Relaxed structures from a DFT study of Co on B's site in Al7BN8 (Cm)

They can include metastable forms and reference structures, such as a clean host or a free molecule. Learned potentials proposed many of the starting structures, and made any amorphous part.

A periodic cell (Al42B5CoN48, charge +1, net moment 3 μB), relaxed in HSE06 with forces of up to 0.14 eV/Å left:
96
Lattice="9.7657 0 0.0055 4.8829 -9.1373 0.0027 -0.0177 0 -10.5579" pbc="T T T"
Al 5 -6.08 -10.546
N 12.894 -6.097 -10.534
Al 9.883 -3.058 -10.543
N 8.011 -3.042 -10.536
N 3.122 -0.002 -10.526
Al 5.006 -0.001 -10.543
Al 7.361 -7.598 -9.726
N 10.381 -7.587 -9.653
Al 12.257 -7.591 -9.668
N 5.498 -1.551 -9.657
Al 2.479 -1.541 -9.721
Al 7.372 -1.548 -9.671
N 5.485 -7.634 -9.643
Al 2.481 -4.619 -9.646
N 10.365 -4.596 -9.623
N 5.482 -4.541 -9.627
Al 7.364 -4.521 -9.644
N 10.368 -1.504 -9.638
Al 9.893 -7.574 -7.88
Al 4.9 -7.549 -7.891
N 7.961 -7.515 -7.921
Al 4.941 -4.582 -7.855
Al 9.824 -4.556 -7.852
N 3.084 -1.622 -7.917
Al 5.009 -1.561 -7.883
Al 9.78 -1.586 -7.887
N 12.76 -7.499 -7.798
N 3.026 -4.755 -7.791
N 7.908 -4.384 -7.788
N 7.872 -1.643 -7.8
Co 7.482 -9.125 -7.053
N 10.345 -9.135 -6.988
N 5.535 -6.091 -6.991
N 10.596 -6.077 -7
B 12.218 -6.08 -6.986
Al 7.37 -5.995 -6.969
Al 2.484 -3.138 -6.973
N 5.711 -3.059 -7.004
B 7.334 -3.053 -6.992
N 10.415 -3.046 -6.988
N 0.649 -0.002 -7.011
Al 7.348 -0.002 -6.975
N 12.744 -6.094 -5.401
N 7.86 -3.045 -5.403
Al 4.874 -6.089 -5.271
N 3.127 -3.046 -5.253
Al 9.755 -3.05 -5.268
N 8.011 -6.092 -5.25
Al 9.894 -6.088 -5.246
Al 5.01 -3.049 -5.25
Al 0.094 0 -5.19
N 3.013 -0.005 -5.157
Al 4.912 0.001 -5.215
N 7.986 0 -5.25
N 5.495 -4.596 -4.357
Al 7.377 -4.592 -4.357
Al 2.494 -4.545 -4.359
N 10.379 -4.541 -4.353
Al 7.381 -1.503 -4.351
N 5.487 -7.582 -4.342
N 10.388 -7.624 -4.34
Al 12.264 -7.634 -4.347
Al 7.369 -7.543 -4.289
Al 2.481 -1.599 -4.29
N 10.366 -1.556 -4.339
N 5.504 -1.512 -4.343
Al 4.955 -7.621 -2.558
Al 9.848 -7.595 -2.56
Al 4.961 -4.56 -2.578
Al 9.844 -4.579 -2.574
Al 4.963 -1.543 -2.563
Al 9.838 -1.518 -2.554
N 12.807 -7.75 -2.509
N 7.928 -7.459 -2.477
N 7.926 -4.693 -2.524
N 3.044 -4.446 -2.525
N 3.044 -1.68 -2.48
N 7.923 -1.389 -2.512
N 5.717 -6.085 -1.735
B 7.353 -6.074 -1.716
N 10.439 -6.083 -1.709
Al 12.275 -6.091 -1.701
B 2.47 -3.067 -1.715
N 5.556 -3.054 -1.713
N 10.6 -3.052 -1.731
Al 7.393 -3.048 -1.703
N 0.674 0 -1.716
Al 2.513 -0.002 -1.706
N 5.713 0 -1.738
B 7.346 -0.001 -1.726
N 2.984 -3.083 -0.15
N 7.868 -6.057 -0.149
N 7.873 -0.001 -0.135
Al 9.768 -6.082 -0.004
Al 4.885 -3.056 -0.008
Al 0.003 -0.002 -0.007

A periodic cell (Al42B5CoN48, charge +1, net moment 5 μB), relaxed in HSE06 with forces of up to 0.15 eV/Å left:
96
Lattice="9.7657 0 0.0055 4.8829 -9.1373 0.0027 -0.0177 0 -10.5579" pbc="T T T"
Al 5.002 -6.084 -10.543
N 12.896 -6.094 -10.534
Al 9.885 -3.054 -10.54
N 8.012 -3.044 -10.537
N 3.123 0 -10.524
Al 5.006 0 -10.545
Al 7.361 -7.604 -9.716
N 10.38 -7.587 -9.657
Al 12.254 -7.588 -9.668
N 5.495 -1.55 -9.659
Al 7.369 -1.551 -9.671
Al 2.477 -1.534 -9.719
N 5.485 -7.637 -9.635
Al 2.482 -4.618 -9.647
N 10.367 -4.595 -9.627
N 5.484 -4.543 -9.629
Al 7.365 -4.522 -9.644
N 10.367 -1.501 -9.632
Al 4.883 -7.556 -7.884
Al 9.912 -7.582 -7.876
N 7.987 -7.548 -7.906
Al 4.945 -4.584 -7.857
Al 9.828 -4.554 -7.854
N 3.104 -1.59 -7.909
Al 5.028 -1.554 -7.878
Al 9.765 -1.583 -7.881
N 12.755 -7.488 -7.802
N 3.028 -4.745 -7.792
N 7.911 -4.395 -7.789
N 7.869 -1.652 -7.804
N 5.537 -6.096 -6.993
N 10.594 -6.07 -6.997
B 12.215 -6.081 -6.991
Al 7.371 -6.009 -6.973
Al 2.488 -3.129 -6.975
N 5.711 -3.066 -7.001
B 7.332 -3.054 -6.996
N 10.42 -3.041 -6.99
N 0.63 -0.001 -7.018
Co 2.526 0.001 -7.016
N 5.495 0 -6.991
Al 7.363 0 -6.978
N 12.743 -6.092 -5.402
N 7.86 -3.046 -5.405
Al 4.874 -6.094 -5.273
N 8.011 -6.092 -5.254
N 3.128 -3.046 -5.256
Al 9.756 -3.043 -5.27
Al 9.893 -6.082 -5.245
Al 5.01 -3.055 -5.249
Al 0.066 -0.001 -5.201
N 3.029 -0.001 -5.185
Al 4.938 -0.001 -5.227
N 7.972 -0.001 -5.242
N 5.498 -4.601 -4.358
Al 7.379 -4.593 -4.357
Al 2.497 -4.545 -4.359
N 10.381 -4.535 -4.355
N 5.49 -7.591 -4.346
N 10.384 -7.621 -4.341
Al 12.259 -7.633 -4.348
Al 7.367 -7.533 -4.289
Al 2.484 -1.606 -4.292
N 5.502 -1.517 -4.344
Al 7.377 -1.506 -4.349
N 10.373 -1.546 -4.343
Al 4.953 -7.622 -2.56
Al 9.849 -7.594 -2.561
Al 4.962 -4.561 -2.579
Al 9.844 -4.577 -2.576
Al 4.966 -1.544 -2.564
Al 9.836 -1.515 -2.557
N 12.804 -7.748 -2.51
N 7.927 -7.466 -2.48
N 7.926 -4.695 -2.52
N 3.044 -4.443 -2.522
N 3.044 -1.673 -2.484
N 7.923 -1.391 -2.511
N 5.716 -6.088 -1.735
B 7.35 -6.078 -1.716
N 10.437 -6.082 -1.71
Al 12.275 -6.09 -1.7
B 2.467 -3.061 -1.716
N 5.554 -3.055 -1.713
Al 7.391 -3.049 -1.703
N 10.599 -3.049 -1.732
N 0.672 0.001 -1.715
Al 2.509 -0.001 -1.699
N 5.713 0 -1.742
B 7.346 -0.001 -1.726
N 7.867 -6.062 -0.146
N 2.984 -3.078 -0.148
N 7.872 -0.002 -0.135
Al 9.769 -6.083 -0.003
Al 4.886 -3.056 -0.006
Al 0.001 0 -0.005

A periodic cell (Al42B5CoN48, charge -2, net moment 4 μB), relaxed in HSE06:
96
Lattice="9.7657 0 0.0055 4.8829 -9.1373 0.0027 -0.0177 0 -10.5579" pbc="T T T"
Al -0.004 -0.003 -10.553
Al 9.875 -9.129 -10.536
Al 4.995 -6.092 -10.539
N 12.886 -6.083 -10.526
Al 9.884 -3.054 -10.545
N 3.108 -0.006 -10.514
Al 7.369 -7.601 -9.667
N 10.393 -7.584 -9.662
Al 7.369 -4.526 -9.671
Al 2.492 -1.553 -9.684
Al 7.38 -1.551 -9.697
N 5.517 -1.543 -9.686
N 5.477 -7.633 -9.628
Al 12.253 -7.577 -9.645
Al 2.485 -4.603 -9.635
N 10.367 -4.594 -9.624
N 5.481 -4.542 -9.638
N 10.367 -1.513 -9.635
N 8.027 -7.439 -7.952
N 3.148 -1.711 -7.971
Al 4.882 -7.59 -7.854
Al 9.872 -7.579 -7.876
Al 4.94 -4.583 -7.857
Al 4.995 -1.562 -7.899
Al 9.764 -1.555 -7.861
N 12.737 -7.469 -7.789
N 3.024 -4.763 -7.787
Al 9.818 -4.551 -7.846
N 7.905 -4.385 -7.829
N 7.856 -1.658 -7.845
N 5.538 -6.092 -6.997
N 10.599 -6.071 -6.996
B 12.213 -6.096 -7.004
Al 7.386 -6.011 -6.99
Al 2.496 -3.116 -6.99
N 5.706 -3.067 -7.023
B 7.331 -3.046 -7.047
N 10.415 -3.044 -6.981
N 0.491 -0.003 -7.019
Co 2.521 -0.007 -7.012
N 5.49 -0.005 -6.991
Al 7.376 -0.016 -6.966
N 7.853 -3.04 -5.523
N 12.759 -6.1 -5.391
Al 4.892 -6.093 -5.273
Al 9.885 -6.09 -5.251
N 3.132 -3.046 -5.252
Al 5.023 -3.047 -5.261
N 8.003 -6.068 -5.241
Al 9.735 -3.039 -5.249
Al 0.06 0 -5.239
Al 4.918 -0.006 -5.208
N 7.948 -0.024 -5.207
N 7.959 -9.134 -5.051
N 5.513 -4.594 -4.362
Al 2.504 -4.547 -4.366
N 10.392 -4.55 -4.36
N 5.486 -7.591 -4.343
Al 7.382 -7.556 -4.29
N 10.399 -7.608 -4.331
Al 12.263 -7.642 -4.338
Al 7.415 -4.527 -4.333
Al 2.5 -1.571 -4.293
Al 7.414 -1.571 -4.307
N 5.532 -1.531 -4.337
N 10.379 -1.535 -4.348
Al 4.951 -7.636 -2.562
Al 9.832 -7.581 -2.563
Al 4.983 -4.566 -2.583
Al 9.795 -4.544 -2.592
Al 4.978 -1.539 -2.571
Al 9.794 -1.544 -2.577
N 12.804 -7.706 -2.495
N 7.917 -7.484 -2.459
N 7.891 -4.821 -2.469
N 3.06 -4.447 -2.529
N 3.053 -1.698 -2.466
N 7.895 -1.256 -2.438
Al 7.438 -3.047 -1.809
N 10.576 -9.113 -1.728
B 12.231 -9.099 -1.703
N 5.693 -6.108 -1.725
B 7.357 -6.114 -1.699
N 10.426 -6.059 -1.714
Al 12.266 -6.066 -1.697
B 2.486 -3.059 -1.713
N 5.578 -3.055 -1.724
N 10.619 -3.052 -1.724
N 0.667 -0.021 -1.717
Al 2.508 -0.02 -1.699
N 2.996 -3.084 -0.162
N 12.766 -9.109 -0.103
N 7.86 -6.081 -0.139
Al 9.76 -6.086 0
Al 4.899 -3.048 -0.017
N 8.03 -3.048 -0.03

A periodic cell (Al42B5CoN48, charge -3, net moment 5 μB), relaxed in HSE06:
96
Lattice="9.7657 0 0.0055 4.8829 -9.1373 0.0027 -0.0177 0 -10.5579" pbc="T T T"
Al -0.009 0.001 -10.555
Al 4.991 -6.093 -10.546
Al 9.872 -3.045 -10.544
N 3.098 0 -10.504
Al 4.982 -0.001 -10.54
Al 7.368 -7.594 -9.661
N 10.39 -7.59 -9.673
Al 12.253 -7.578 -9.679
Al 2.485 -4.604 -9.67
Al 7.368 -4.535 -9.667
Al 7.37 -1.559 -9.685
Al 2.485 -1.545 -9.666
N 5.507 -1.548 -9.677
N 5.478 -7.629 -9.626
N 10.365 -4.59 -9.637
N 5.482 -4.547 -9.638
N 10.361 -1.508 -9.625
N 3.141 -1.7 -7.95
Al 4.876 -7.582 -7.854
Al 9.871 -7.577 -7.885
N 8.023 -7.438 -7.945
Al 4.935 -4.587 -7.858
Al 9.818 -4.551 -7.856
Al 4.989 -1.561 -7.889
Al 9.759 -1.554 -7.853
N 12.734 -7.48 -7.831
N 3.021 -4.753 -7.83
N 7.905 -4.386 -7.829
N 7.852 -1.658 -7.838
N 5.534 -6.09 -6.982
N 10.586 -6.069 -7.02
B 12.217 -6.096 -7.042
Al 7.382 -6.009 -6.979
Al 2.501 -3.128 -6.983
N 5.705 -3.068 -7.023
B 7.335 -3.042 -7.046
N 10.419 -3.047 -6.984
N 0.484 0 -7.019
Co 2.517 -0.001 -6.996
N 5.494 0 -6.993
Al 7.382 -0.002 -6.959
N 12.741 -6.103 -5.526
N 7.861 -3.035 -5.534
Al 9.903 -6.089 -5.256
Al 5.022 -3.048 -5.259
Al 4.86 -6.093 -5.242
N 8.014 -6.064 -5.236
N 3.132 -3.072 -5.24
Al 9.745 -3.045 -5.245
Al 0.055 -0.001 -5.236
Al 4.936 -0.001 -5.202
N 7.945 -0.002 -5.191
N 3.091 0 -5.048
N 5.501 -7.605 -4.35
N 5.528 -4.582 -4.367
N 10.411 -4.553 -4.364
Al 7.391 -7.556 -4.285
N 10.416 -7.605 -4.333
Al 12.3 -7.575 -4.303
Al 2.544 -4.618 -4.328
Al 7.426 -4.517 -4.323
Al 2.507 -1.581 -4.289
Al 7.418 -1.569 -4.304
N 5.534 -1.532 -4.334
N 10.382 -1.535 -4.347
Al 4.909 -7.603 -2.577
Al 9.854 -7.588 -2.563
Al 4.933 -4.598 -2.6
Al 9.818 -4.545 -2.595
Al 4.968 -1.552 -2.566
Al 9.795 -1.528 -2.572
N 7.933 -7.478 -2.454
N 7.911 -4.822 -2.459
N 3.025 -4.317 -2.463
N 3.046 -1.66 -2.459
N 12.771 -7.832 -2.428
N 7.894 -1.306 -2.429
Al 12.309 -6.069 -1.796
Al 7.423 -3.07 -1.802
N 5.541 -9.134 -1.719
N 5.717 -6.108 -1.716
B 7.368 -6.113 -1.696
N 10.45 -6.061 -1.724
N 5.564 -3.079 -1.729
B 2.481 -3.026 -1.7
N 10.596 -3.029 -1.716
Al 2.5 0.001 -1.695
N 5.679 -0.001 -1.724
B 7.351 -0.001 -1.695
N 12.764 -9.136 -0.082
N 7.875 -6.082 -0.133
N 2.991 -3.057 -0.137
Al 9.776 -6.086 -0.016
N 12.903 -6.083 -0.014
Al 4.893 -3.052 -0.02
N 8.019 -3.055 -0.018

A periodic cell (Al42B5CoN48, charge +2), relaxed in DD-RSH-CAM:
96
Lattice="9.7657 0 0.0055 4.8829 -9.1373 0.0027 -0.0177 0 -10.5579" pbc="T T T"
N 8.002 -9.134 -10.539
Al 9.886 -9.134 -10.541
Al 4.994 -6.075 -10.546
N 12.889 -6.089 -10.534
Al 9.877 -3.055 -10.543
N 8.006 -3.042 -10.536
Al 7.341 -7.622 -9.736
Al 12.246 -7.58 -9.67
Al 2.476 -4.611 -9.652
Al 7.362 -1.551 -9.673
Al 2.459 -1.509 -9.739
N 5.478 -7.633 -9.639
N 10.364 -7.583 -9.644
N 10.363 -4.59 -9.628
N 5.481 -4.539 -9.631
Al 7.359 -4.521 -9.649
N 5.481 -1.547 -9.647
N 10.361 -1.497 -9.636
Al 9.934 -7.595 -7.865
Al 4.896 -7.539 -7.893
Al 4.947 -4.575 -7.861
Al 9.83 -4.555 -7.858
Al 9.777 -1.59 -7.889
Al 5.051 -1.534 -7.868
N 7.954 -7.658 -7.845
N 12.772 -7.485 -7.8
N 3.032 -4.713 -7.799
N 7.914 -4.419 -7.796
N 7.884 -1.646 -7.802
N 3.071 -1.472 -7.847
N 5.626 -9.134 -7.008
Co 7.399 -9.133 -7.014
N 10.406 -9.133 -6.987
Al 12.263 -9.133 -6.974
N 5.533 -6.089 -6.992
N 10.589 -6.073 -6.998
B 12.213 -6.079 -6.979
Al 7.356 -6.003 -6.951
Al 2.473 -3.126 -6.954
N 5.705 -3.056 -7.002
B 7.331 -3.046 -6.982
N 10.416 -3.041 -6.989
N 12.738 -6.089 -5.403
N 7.854 -3.041 -5.406
N 7.891 -9.135 -5.311
Al 4.865 -6.083 -5.272
N 8.009 -6.083 -5.25
N 3.126 -3.047 -5.253
Al 9.748 -3.046 -5.269
Al 4.963 -9.134 -5.184
Al 9.841 -9.134 -5.24
N 12.875 -9.133 -5.245
Al 9.892 -6.08 -5.243
Al 5.009 -3.05 -5.247
N 5.491 -4.594 -4.356
Al 7.371 -4.585 -4.352
Al 2.488 -4.545 -4.354
N 10.374 -4.535 -4.353
Al 7.375 -1.497 -4.351
N 5.489 -7.583 -4.35
N 10.376 -7.625 -4.347
Al 12.257 -7.632 -4.348
Al 7.353 -7.511 -4.299
Al 2.47 -1.62 -4.302
N 5.494 -1.505 -4.349
N 10.371 -1.546 -4.346
Al 4.95 -7.618 -2.561
Al 9.848 -7.595 -2.563
Al 4.957 -4.551 -2.576
Al 9.84 -4.579 -2.573
Al 4.965 -1.535 -2.566
Al 9.832 -1.512 -2.557
N 12.802 -7.74 -2.513
N 7.927 -7.477 -2.502
N 7.919 -4.696 -2.516
N 3.037 -4.435 -2.518
N 3.043 -1.655 -2.505
N 7.92 -1.391 -2.516
N 5.547 -9.133 -1.713
Al 7.383 -9.134 -1.713
N 10.593 -9.133 -1.734
B 12.22 -9.134 -1.722
N 5.714 -6.083 -1.735
B 7.336 -6.066 -1.72
N 10.431 -6.084 -1.711
Al 12.266 -6.087 -1.698
B 2.453 -3.066 -1.722
N 5.548 -3.045 -1.714
Al 7.383 -3.044 -1.7
N 10.596 -3.045 -1.732
N 12.745 -9.134 -0.125
N 7.867 -6.071 -0.129
N 2.984 -3.061 -0.132
Al 14.637 -9.134 -0.002
Al 9.767 -6.078 -0.004
Al 4.884 -3.052 -0.007

A periodic cell (Al42B5CoN48, charge +2, net moment 4 μB), relaxed in DD-RSH-CAM with forces of up to 0.15 eV/Å left:
96
Lattice="9.7657 0 0.0055 4.8829 -9.1373 0.0027 -0.0177 0 -10.5579" pbc="T T T"
Al 4.866 -9.131 -10.551
Al 9.878 -9.133 -10.537
Al 4.996 -6.075 -10.535
Al 9.737 -6.08 -10.55
N 12.89 -6.092 -10.535
N 8.013 -3.038 -10.529
Al 9.88 -3.048 -10.521
N 3.113 0 -10.524
Al 7.355 -7.607 -9.707
N 10.38 -7.581 -9.663
Al 12.247 -7.584 -9.668
Al 2.482 -1.534 -9.714
N 5.501 -1.547 -9.67
Al 7.365 -1.54 -9.665
N 5.478 -7.626 -9.636
Al 2.481 -4.614 -9.65
N 10.364 -4.592 -9.63
N 5.48 -4.537 -9.629
Al 7.356 -4.522 -9.647
N 10.368 -1.499 -9.633
Al 9.909 -7.576 -7.884
Al 4.866 -7.531 -7.896
N 7.987 -7.533 -7.916
Al 4.94 -4.577 -7.856
Al 9.824 -4.553 -7.854
N 3.106 -1.604 -7.919
Al 5.028 -1.554 -7.889
Al 9.751 -1.598 -7.893
N 12.74 -7.48 -7.801
N 3.023 -4.743 -7.799
N 7.907 -4.392 -7.799
N 7.859 -1.652 -7.803
N 5.378 -9.134 -7.009
Co 7.522 -9.135 -7.009
N 10.368 -9.133 -6.987
Al 12.239 -9.135 -6.97
N 5.534 -6.089 -6.996
N 10.59 -6.069 -6.999
B 12.205 -6.084 -7.005
Al 7.368 -6.009 -6.991
Al 2.486 -3.127 -6.987
N 5.71 -3.06 -7.007
B 7.321 -3.049 -7.015
N 10.418 -3.041 -6.995
N 12.743 -6.097 -5.398
N 7.863 -3.039 -5.402
Al 4.87 -6.096 -5.281
N 8.005 -6.098 -5.263
Al 9.884 -6.09 -5.255
N 3.124 -3.036 -5.263
Al 5.005 -3.04 -5.26
Al 9.753 -3.029 -5.282
Al 4.943 -9.135 -5.172
N 7.912 -9.131 -5.154
Al 9.819 -9.132 -5.215
N 7.966 0 -5.235
N 5.487 -4.592 -4.362
Al 7.356 -4.594 -4.436
Al 2.519 -4.545 -4.399
N 10.373 -4.53 -4.366
Al 7.369 -1.506 -4.353
N 5.481 -7.584 -4.339
N 10.378 -7.611 -4.334
Al 12.249 -7.631 -4.348
Al 7.358 -7.534 -4.285
Al 2.487 -1.597 -4.29
N 5.501 -1.513 -4.344
N 10.372 -1.547 -4.335
Al 4.949 -7.625 -2.56
Al 9.835 -7.593 -2.564
Al 4.944 -4.563 -2.588
Al 10.114 -4.522 -2.577
Al 4.976 -1.535 -2.57
Al 9.832 -1.489 -2.559
N 12.798 -7.744 -2.504
N 7.915 -7.464 -2.468
N 7.794 -4.752 -2.521
N 3.015 -4.449 -2.537
N 3.055 -1.678 -2.477
N 7.928 -1.388 -2.519
N 5.552 -9.129 -1.705
N 10.593 -9.127 -1.733
B 12.216 -9.11 -1.713
N 5.705 -6.088 -1.733
B 7.327 -6.146 -1.687
N 10.417 -6.071 -1.71
Al 12.279 -6.103 -1.69
N 5.571 -3.066 -1.728
B 2.5 -3.026 -1.699
Al 7.401 -2.981 -1.67
N 10.606 -2.996 -1.706
Al 2.505 -0.006 -1.692
N 2.996 -3.071 -0.153
N 12.753 -9.132 -0.13
N 7.859 -6.073 -0.142
Al 4.895 -3.054 -0.005
